First-principles data

When the (1 1 0) facet of CuHf$_3$ (P4/mmm) (11.0 Å slab) is calculated with PBEsol, the density of states N(E) averaged over approximately E$_F$ ± 0.2 eV is 1.214 states/eV per atom.
We ran r2SCAN+rVV10 on a nanosheet of ReWS$_4$ (Pmmn) (3 layers thick) and found that its density of states N(E) averaged over approximately E$_F$ ± 0.2 eV is 0.452 states/eV per atom.
When the (1 1 0) facet of MnSc$_2$Mg (P4/mmm) (4.5 Å slab) is calculated with LDA+SOC, the net magnetization is 0.50 μB/atom.
We ran SCAN on a neutral Ti vacancy in TiPdNiAl (F-43m) (32-atom cell) and found that its density of states N(E) averaged over approximately E$_F$ ± 0.4 eV is 0.606 states/eV per atom.
When ScAlInTe4 (Imma) is calculated with BLYP (remark: doubtful: it includes the strain energy of another functional's geometry), the ΔE$_{mix}$ vs. Imma ScIn$_2$Te$_4$ and Imma ScAl$_2$Te$_4$ is -2.290 meV per atom.
When P substituting for N (site 6 of 8) in Sc4GaAl3N8 (Cm) (1 in 24) is calculated with LDA, the calculated largest energy gap near the Fermi level is 2.540 eV and the calculated ε(lowest unoccupied) − ε(highest occupied) is 2.540 eV.
When the (11$\bar{2}$0) facet of GaInO$_2$ (R$\bar{3}$m) (7.5 Å slab) is calculated with r2SCAN+D3(BJ)-ATM (remark: doubtful), the vacuum work function is 4.13 eV.
We ran MACE-MPA-0 (machine-learned potential) on Mo$_3$GeSi$_5$ (Imm2) and found that its volume is 13.8 Å³ per atom.